Simulation summary

Formula  Space group  Case  measured  Method  Remark  Result
NbVAl6  P4/mmm  neutral Al vacancy (next to 8 Al, 2 Nb and 2 V), 32-atom cell, from the pure elements  -  r2SCAN+SOC  -  formation energy 2.87 eV
AgGaSTe (010)  Cc, monoclinic  t_film = 8.4 Å  -  hybrid DFT (HSE06)  -  calculated smallest direct gap 2.328 eV
Sc2AsSb  P4/mmm, tetragonal  -  -  r2SCAN+SOC  -  density of states within about 0.4 eV of the Fermi level 0.136 states/eV per atom
Zr2Ti3CrN6  P-1, triclinic  substitutional Hf impurity at the Zr site (HfZr), site fraction 1/4  -  GAM  -  density of states within about 0.4 eV of the Fermi level 0.467 states/eV per atom; spin polarisation near the Fermi level 5.30 %; net spin moment of the cell 3.945 μB; largest spin moment on one atom 2.552 μB
Ta3S4 (0001)  P6_3/m, hexagonal  t_film = 5.0 Å  -  DFT (r2SCAN)  -  work function 4.21 eV
Co3NiCu3  Imm2  (010) surface, 3.5 Å film  -  DFT (r2SCAN)  -  net magnetic moment 0.94 μB per atom
BaCo2B2 (101)  I4/mmm, tetragonal  t_film = 13.7 Å  -  mBEEF  doubtful: it includes the strain energy of another functional's geometry  surface energy 1.57 J/m²
CaCo2BP (100)  I4mm, tetragonal  t_film = 5.4 Å  -  HSE12s  -  density of states within about 0.2 eV of the Fermi level 0.341 states/eV per atom
HfS2  R-3m, rhombohedral  -  HfS2 (phase not stated): band gap = 1.96 eV (single crystal, 298 K, indirect, E perpendicular to c, optical transmission)  optB88-vdW  -  calculated band gap 0.95 eV
AuGa2 (111)  Fm-3m, cubic  t_film = 14.0 Å  bulk AuGa2 (CaF2 type, Fm-3m): band gap = 0 eV (a metal, no gap)  DFT (PBEsol)  -  calculated band gap 0.00 eV
Tl2Cu2SnSe4 (110)  Fmm2, orthorhombic  t_film = 4.0 Å  -  DFT (r2SCAN)  -  ionization potential 5.22 eV
Zr3AuC (110)  Cmcm, orthorhombic  t_film = 12.9 Å  -  AM05  doubtful: it includes the strain energy of another functional's geometry  surface energy 2.30 J/m²
TiNi4P2  P42/mnm  As substituting for P, 1 in 8  -  HSE12s  -  density of states within about 0.4 eV of the Fermi level 0.527 states/eV per atom
InHS  P-1  Sb substituting for S, 1 in 8  -  PET-OMat-S+D3(BJ) (machine-learned potential)  -  substitution energy 2.12 eV
VFeMo6B8  Cm  -  -  DFT (PBEsol)  -  density of states within about 0.4 eV of the Fermi level 0.552 states/eV per atom; spin polarisation near the Fermi level -8.32 %; largest spin moment on one atom 1.545 μB; energy of mixing from VMo3B4 and FeMo3B4 in the Pm structure 3.666 meV/atom
MgLaGa2Al  I-4m2, tetragonal  neutral Al-on-Mg antisite (AlMg), 25 atoms/cell  -  r2SCAN+D4+SOC  -  density of states within about 0.4 eV of the Fermi level 0.413 states/eV per atom
MgYCuP2  P3m1  (11-20) surface, 4.0 Å film  -  r2SCAN+D3(BJ)  -  calculated band gap 1.46 eV
Nb2Fe  I4/mmm, tetragonal  -  -  MEAM (force field)  -  shear modulus (Hill average) 49.76 GPa; Young's modulus (Hill average) 136.5 GPa; elastic constant C11 253.9 GPa; elastic constant C12 146.9 GPa; elastic constant C13 141.2 GPa; elastic constant C33 231.0 GPa
Ca3CoIn3Sn2  P-62m, hexagonal  neutral vacancy on the Ca sublattice (VCa), 27 atoms/cell  -  hybrid DFT (HSE06)  -  density of states within about 0.4 eV of the Fermi level 0.359 states/eV per atom
InGaP2  P-4m2, tetragonal  substitutional Te impurity at the P site (TeP) (next to 4 In), site fraction 1/12  -  DFT (PBEsol)  -  substitution energy 1.09 eV
Mg3Ga  -  (111) surface slab, with a thickness of about 12 Å  -  DFT (r2SCAN)  -  work function 3.81 eV
Nb2CN  P-6m2, hexagonal  neutral N-on-C antisite (NC), 32 atoms/cell  -  SOGGA  -  density of states within about 0.4 eV of the Fermi level 0.381 states/eV per atom
AgZnPO4 (100)  I-4, tetragonal  t_film = 5.1 Å  -  hybrid DFT (HSE06)  -  ionization potential 7.86 eV
Sr2IrZn  R3m  (11-20) surface, 6.5 Å film  -  DFT (r2SCAN)  -  surface energy 0.77 J/m²
BaLa5S8  I-4, tetragonal  -  -  DFT (r2SCAN)  -  lattice constant a 8.878 Å; lattice constant c 8.816 Å
Rb5ClI4 (001)  Immm, orthorhombic  t_film = 12.7 Å  -  DFT (PBEsol)  -  ionization potential 4.95 eV
Cs2Hg2Br2I3Cl  Pm, monoclinic  -  -  GAM  -  formation energy -1.02 eV per atom
Cs2KRhCl6  Fm-3m, cubic  neutral vacancy on the Cs sublattice (VCs), 40 atoms/cell  -  DD-RSH-CAM  doubtful: the k-mesh, or the interpolation on it, may be too coarse  calculated widest gap near the Fermi level 2.701 eV; calculated gap between filled and empty levels 2.701 eV
InAl4As4Sb  R3m  neutral Cu interstitial, 40-atom cell  -  hybrid DFT (HSE06)  -  calculated widest gap near the Fermi level 0.389 eV; calculated gap between filled and empty levels 0.000 eV
Rh6CuAl5  Cmmm, orthorhombic  -  -  DFT (PBEsol)  -  bulk modulus 214 GPa
Ru3RhAl4  P4/mmm, tetragonal  substitutional Cd impurity at the Al site (CdAl) (next to 4 Rh and 4 Ru), site fraction 1/16  -  r2SCAN+SOC  -  density of states within about 0.4 eV of the Fermi level 0.588 states/eV per atom
La3PdIn11  P4/mmm, tetragonal  neutral vacancy on the In sublattice (VIn) (site 3 of 4), relative to the pure elements, supercell of 30 atoms  -  BEEF-vdW  doubtful: it includes the strain energy of another functional's geometry  formation energy 0.99 eV